First-principles data

[r²SCAN+rVV10] bare Pnma-NiSi(010) (shortest cell edge along b), surface Si atom (bonded to 4 Ni and Si, and to F of the adsorbate; 0.1 Å above the adsorbate-free surface's top heavy atom) beside adsorbed atomic F, surface coverage 0.89 nm⁻² (remark: the thin slab distorts; the surface is metastable, as it has a lower form): shortest bond length Si-Ni = 2.26 Å, longest bond length Si-Ni = 2.44 Å, bond length Si-Si = 2.48 Å, bond length Si-F (to the adsorbate) = 1.61 Å